DFT results

Crystal	Space group	Case	Functional	Median free path (heat carriers) [nm]	Median speed (heat carriers) [km/s]	Median lifetime (heat carriers) [ps]
V3S4 (vanadium sulfide)	C2/m	T = 600 K	DFT-r2SCAN	25	3.5	6.9
BaBOF3	P2_1/c	T = 300 K	DFT-r2SCAN	4.2	2.2	2.6